CuGaS2(110) deposited on Lu2WO6(001) was studied in r2SCAN+rVV10, where its work of separation equals 1.31 J/m^2, its shortest nearest-neighbor distance across the interface equals 1.82 Å and its interface dipole equals 0.930 eV. Within r2SCAN+rVV10, the SrF2(110)/Pd(111) interface (remark: this method failed a lab check: a work of adhesion's change between two substrates) is found to have a work of separation of 0.570 J/m^2, an adhesion work (no more than twice the surface energy of the metal) of 0.574 J/m^2 and an equilibrium contact angle of 134 degrees. MnS(100) deposited on SnO2(100) was studied in r2SCAN+rVV10, where its work of separation equals 0.576 J/m^2, its shortest nearest-neighbor distance across the interface equals 2.11 Å and its interface dipole equals -0.956 eV. TiSb2(101) deposited on ErMg(110) was studied in r2SCAN+rVV10, where its work of separation equals 2.27 J/m^2, its shortest nearest-neighbor distance across the interface equals 2.71 Å and its work function of TiSb2 minus that of ErMg equals 0.528 eV. Within r2SCAN+rVV10, K3Sb(0001) deposited on hexagonal MoTe2(0001) is found to have a work of separation of 0.335 J/m^2, a shortest nearest-neighbor distance across the interface of 3.56 Å and an interface dipole of -1.73 eV. Ag(111) on ZrO2(110) (polar orthorhombic hafnia structure) was studied in r2SCAN+rVV10 (remark: this method failed a lab check: a work of adhesion's change between two substrates), where its work of separation equals 0.980 J/m^2, its adhesion work (no more than twice the surface energy of the metal) equals 0.978 J/m^2 and its equilibrium contact angle equals 102 degrees. As measured, Ag on ZrO2 has a work of adhesion of 0.43 J/m² (liquid metal). Within r2SCAN+rVV10, NdScO3(100) deposited on Ge(110) is found to have a work of separation of 1.44 J/m^2, a shortest nearest-neighbor distance across the interface of 1.92 Å and an interface dipole of -1.50 eV. Within r2SCAN+rVV10, MgGeP2(001) deposited on YCuS2(100) is found to have a work of separation of 0.767 J/m^2, a shortest nearest-neighbor distance across the interface of 2.45 Å and an interface dipole of -0.0327 eV. Within r2SCAN+rVV10, cubic PbTiO3(110) deposited on AlF3(10-14) is found to have a work of separation of 1.67 J/m^2, a shortest nearest-neighbor distance across the interface of 1.75 Å and an interface dipole of -3.84 eV. CdTe(110) deposited on AlAs(110) was studied in r2SCAN+rVV10, where its work of separation equals 0.486 J/m^2, its shortest nearest-neighbor distance across the interface equals 2.58 Å and its interface dipole equals -0.128 eV. Mg(0001) deposited on monoclinic ZrO2(110) was studied in r2SCAN+rVV10 (remark: this method failed a lab check: work of separation), where its work of separation equals 1.12 J/m^2. Within r2SCAN+rVV10, P63/mmc Pt2B(0001) on I4/mcm CsN3(100) (remark: this method failed a lab check: work of separation) is found to have a work of separation of 0.698 J/m^2. Pd(111) deposited on InGaO3(0001) was studied in r2SCAN+rVV10 (remark: this method failed a lab check: work of separation), where its work of separation equals 1.15 J/m^2. Dy2O3(110) deposited on t-ZrO2(100) was studied in r2SCAN+rVV10, where its work of separation equals 3.14 J/m^2, its shortest nearest-neighbor distance across the interface equals 2.09 Å and its interface dipole equals -1.14 eV. Amm2 BaTiO3(010) on Pm-3m BaSnO3(110), fit 2 was studied in r2SCAN+rVV10, where its work of separation equals 3.03 J/m^2, its shortest nearest-neighbor distance across the interface equals 2.04 Å and its interface dipole equals -0.454 eV. Si2N2O(110) deposited on MgTiO3(01-12) was studied in r2SCAN+rVV10, where its work of separation equals 2.73 J/m^2, its shortest nearest-neighbor distance across the interface equals 1.66 Å and its interface dipole equals 0.983 eV. Within r2SCAN+rVV10, Fm-3m TiN(100) on Ibam Na3AgO2(110) (remark: this method failed a lab check: work of separation) is found to have a work of separation of 1.18 J/m^2. P63/mmc Dy(0001) on Ia-3 Dy2O3(110) was studied in r2SCAN+rVV10 (remark: this method failed a lab check: work of separation), where its work of separation equals 1.91 J/m^2. In(101) deposited on ThIr5(10-10), coincidence cell 2 was studied in r2SCAN+rVV10, where its work of separation equals 2.67 J/m^2, its shortest nearest-neighbor distance across the interface equals 2.67 Å and its work function of In minus that of ThIr5 equals -1.62 eV. Li(110) deposited on Ti6O(0001), coincidence cell 4 was studied in r2SCAN+rVV10, where its work of separation equals 1.92 J/m^2, its shortest nearest-neighbor distance across the interface equals 2.91 Å and its work function of Li minus that of Ti6O equals -1.46 eV. Within r2SCAN+rVV10, P6/mmm AlB2(0001) on Fm-3m Cu(111) is found to have a work of separation of 3.17 J/m^2, a shortest nearest-neighbor distance across the interface of 2.06 Å and a work function of AlB2 minus that of Cu of 1.07 eV. Fm-3m Ag(111) on R-3m RbLaS2(10-14), fit 2 was studied in r2SCAN+rVV10 (remark: this method failed a lab check: work of separation), where its work of separation equals 0.684 J/m^2. Ag(111) deposited on hexagonal CdSe(0001)A was studied in r2SCAN+rVV10 (remark: this method failed a lab check: work of separation), where its work of separation equals 0.836 J/m^2. Rb2P3(111) deposited on La2O2Se(01-11) was studied in r2SCAN+rVV10, where its work of separation equals 0.436 J/m^2, its shortest nearest-neighbor distance across the interface equals 2.71 Å and its interface dipole equals -0.853 eV.